DFT results

Pt9Cu2In [P4/mmm]
functional: r²SCAN
real permittivity ε′ at 633 nm: -14
imaginary part of the relative permittivity at 633 nm: 21

Zr-Mn-Rh compound ZrMn3Rh4 [Im-3m, cubic]
functional: r²SCAN
real permittivity ε′ at 633 nm: 2.8
imaginary part of the relative permittivity at 633 nm: 19